Calculated properties

| compound | space group | case | method | remark | ΔE$_{sub}$ [eV] |
|---|---|---|---|---|---|
| Ba$_2$NiSbO$_6$ | Fm-3m | Si-on-Sb substitution, 1 in 4 | r²SCAN | doubtful | -0.98 |
| CaMgSb | I4/mmm | Hf-on-Ca substitution, 1 in 18 | PET-OMat-S (machine-learned potential) | - | 1.71 |
| HfWSi | Pnma | In-on-Si substitution, 1 in 8 | HSE06 | - | 2.72 |
| MAX-phase Ti$_2$GaC | - | Si-on-Ga substitution, 1 in 8 | r²SCAN+D3(BJ) | - | -0.21 |
| Mg2SeTe | R3m | Cl substituting for Se, 1 in 16 | r²SCAN | - | 1.47 |
| CaRhAl5 | P4/mmm | Na substituting for Ca, 1 in 4 | r²SCAN | - | 1.51 |
| Zn$_7$S$_6$Te | P1 | P-on-S substitution (site 5 of 6), 1 in 12 | WC | doubtful: it includes the strain energy of another functional's geometry | 2.07 |
| B2 VRu | - | Y-on-vanadium substitution, 1 in 16 | HSE06 | - | 0.54 |
| orthorhombic iron disilicide | - | W-on-Fe substitution (site 2 of 2), 1 in 8 | HSE06 | - | 1.29 |
| dicalcium stannate | Pbam | Pt-on-Sn substitution, 1 in 4 | r²SCAN | - | 3.68 |
| vanadium disilicide | P3$_2$12 | Co-on-Si substitution, 1 in 18 | HSE06 | - | 2.10 |
| Ba5Ta4O15 | P-3m1 | Hf substituting for Ba (site 1 of 3), 1 in 5 | SevenNet-0 (machine-learned potential) | - | 2.94 |
| Ca$_3$Ni$_4$Cu$_4$ | I-42m | Ag-on-Cu substitution, 1 in 12 | HSE06 | doubtful: it includes the strain energy of another functional's geometry | 0.10 |
| TaCr$_2$ | Fd-3m | Cd-on-Ta substitution, 1 in 8 | GAM | - | 2.42 |
| ferroelectric LN | R3c | Pd-on-Nb substitution, 1 in 8 | r²SCAN | - | 10.78 |
| YAu$_4$ | C2/m | Ag-on-Au substitution, 1 in 24 | optB88-vdW | doubtful: it includes the strain energy of another functional's geometry | 0.31 |